First-principles data

intermetallic W2TcBe3 (P6_3/mmc) by r2SCAN => net spin moment 0.00 μB/atom
cesium uranium titanium telluride (CsUTiTe5) (Pmma) by r²SCAN+rVV10 => volume per atom 33.6 Å3/atom
lead zinc fluoride (Pb2ZnF6) (P-3m1) by PBE0 => calculated smallest direct band-gap energy Eg,dir 6.54 eV, theoretical density 8.09 g/cm^3, energy relative to competing phases 80 meV/atom
RaTe (Fm-3m) by HSE06 => calculated E_gap 2.59 eV
intermetallic CsLi2Mn3Sn3 (Cmmm) by r2SCAN => volume per atom 37.3 Å3/atom
KGeBr3 (I4/mcm) by r²SCAN+rVV10 => E_f -1.13 eV per atom
cesium cobalt iron oxide (Cs2CoFeO6) (P2_1/m) by r²SCAN+U => volume per atom 19.0 Å3/atom
LiCuBeS2 (C2/m) by r²SCANh => net spin moment 0.00 μB/atom
C2N4S2 (C2/m) by r2SCAN => calculated E_gap 2.42 eV
Cs2PbSeBr6 (I4/m) by HSE06 => calculated E_gap 1.74 eV
Na2B4O6(C2O4) (P1) by DD-r²SCANH => DD-r2SCANH minimum direct gap minus fundamental gap 0.00 eV
silver gold bromide (AgAuBr4) (I4/mcm) by HSE06 => calculated E_gap 1.29 eV
Cs3Ba2SbBr4 (R-3m) by r2SCAN => volume per atom 46.2 Å3/atom
RbCrClF2 (Cmcm) by r²SCAN+U => E_f -2.46 eV per atom
LuYF6 (P21/m) by HSE06 => calculated E_gap 10.16 eV
ThIr2P2 (P4/nmm) by PBEsol => calculated E_gap 0.00 eV
lithium vanadium oxide (LiV3O4) (I4/mmm) by r²SCAN+U => volume per atom 9.3 Å3/atom
BeCN2 (I-4m2) by r²SCAN+rVV10 => theoretical density 2.17 g/cm^3, energy relative to competing phases -33 meV/atom, atomisation energy per atom 5.87 eV per atom
Mn2FeF6 (P42/mnm) by PBE+U => volume per atom 13.6 Å3/atom
Cs2PoBr6 (Fm-3m) by DD-RSH-CAM with spin-orbit coupling => offset of the lowest direct gap above the band gap calculated with DD-RSH-CAM 0.35 eV
lanthanum palladium copper germanide (La2PdCuGe6) (P4mm) by r2SCAN => net spin moment 0.00 μB/atom
potassium barium oxide (K2BaO2) (C2/c) by HSE06 => calculated E_gap 2.55 eV
Fe2OCl4 (C2/m) by r²SCAN+U+rVV10 => volume per atom 20.4 Å3/atom
RbFeO(SO4) (Pna21) by r2SCAN => calculated E_gap 1.34 eV